DFT results

When CH$_{3}$CH(CH$_{3}$)CH$_{3}$(a) → CH$_{3}$CH(CH$_{2}$)CH$_{3}$(a) + H(a) on the Al-terminated (10$\bar{1}$1) face of Ni$_{2}$Al$_{3}$ is calculated with harmonic transition-state theory on optB88-vdW//rev-vdW-DF2 (remark: the same calculation in rev-vdW-DF2 missed its lab check on barriers), the log10 of the forward rate constant in s⁻¹ (200 °C) is 0.5, the log10 of the forward rate constant in s⁻¹ (300 °C) is 2.5, the log10 of the forward rate constant in s⁻¹ (400 °C) is 3.9, the log10 of the backward rate constant in s⁻¹ (300 °C, per site at unit coverages) is -1.5 and the log10 of the reaction probability per collision from the gas (300 °C) is -8.7.